Simulation summary

## silver orthoborate (R32)
DFT-r2SCAN results
mean Bader charge (Ag): 0.59 e
mean Bader charge (B): 2.40 e
mean Bader charge (O): -1.39 e

## Ag2InRhSc4 (R-3m)
DFT-r2SCAN results
mean Bader charge (Sc): 1.51 e
mean Bader charge (Rh): -2.23 e
mean Bader charge (Ag): -1.32 e
mean Bader charge (In): -1.17 e

## Bi3CeSe8Tl3 (R-3m)
r2SCAN+rVV10 results
mean Bader charge (Tl): 0.57 e
mean Bader charge (Ce): 1.83 e
mean Bader charge (Bi): 1.16 e
mean Bader charge (Se): -0.88 e

## BiIn14Sb (Amm2)
DFT-r2SCAN results
mean Bader charge (In): 0.04 e
mean Bader charge (Bi): -0.15 e
mean Bader charge (Sb): -0.42 e

## MgNi5Sc4 (P4/mmm)
DFT-r2SCAN results
mean Bader charge (Sc): 1.48 e
mean Bader charge (Mg): 1.55 e
mean Bader charge (Ni): -1.49 e

## Ba3Nb6O26Si4 (P-62m)
DFT-r2SCAN results
mean Bader charge (Ba): 1.67 e
mean Bader charge (Nb): 2.95 e
mean Bader charge (Si): 3.34 e
mean Bader charge (O): -1.39 e

## B3C4Y4 (P-1)
DFT-r2SCAN results
mean Bader charge (Y): 1.86 e
mean Bader charge (B): 0.76 e
mean Bader charge (C): -2.44 e

## Mn5O12Si3 (I4_1/a)
r2SCAN+U results
mean Bader charge (Mn): 1.72 e
mean Bader charge (Si): 3.30 e
mean Bader charge (O): -1.54 e

## IrLaRuSi2 (I-4m2)
DFT-r2SCAN results
mean Bader charge (La): 1.60 e
mean Bader charge (Ru): -0.86 e
mean Bader charge (Ir): -1.69 e
mean Bader charge (Si): 0.47 e

## BaGaIr (P6_3/mmc)
DFT-r2SCAN results
mean Bader charge (Ba): 1.25 e
mean Bader charge (Ir): -1.42 e
mean Bader charge (Ga): 0.17 e

## vanadyl phosphate (C2/c)
DFT-r2SCAN results
mean Bader charge (V): 2.46 e
mean Bader charge (P): 3.90 e
mean Bader charge (O): -1.27 e

## Al12Mg16Sn (Cm)
DFT-r2SCAN results
mean Bader charge (Mg): 1.38 e
mean Bader charge (Al): -1.68 e
mean Bader charge (Sn): -1.89 e

## BTiV2 (Cmcm)
DFT-r2SCAN results
mean Bader charge (Ti): 1.15 e
mean Bader charge (V): 0.32 e
mean Bader charge (B): -1.80 e

## Y3Rh2Si2 (Pbcm)
DFT-r2SCAN results
mean Bader charge (Y): 1.60 e
mean Bader charge (Rh): -1.56 e
mean Bader charge (Si): -0.85 e

## CrCuS4Zr (Imma)
DFT-r2SCAN results
mean Bader charge (Cu): 0.62 e
mean Bader charge (Cr): 1.40 e
mean Bader charge (Zr): 2.18 e
mean Bader charge (S): -1.05 e

## C5H18B9N (P-1)
r2SCAN+rVV10 results
mean Bader charge (C): 0.20 e
mean Bader charge (H): -0.41 e
mean Bader charge (B): 0.87 e
mean Bader charge (N): -1.54 e